{"compound": "alpha-quartz silicon(IV) oxide", "method": "PBE", "energy relative to the P41212 structure [meV/atom]": 7.68}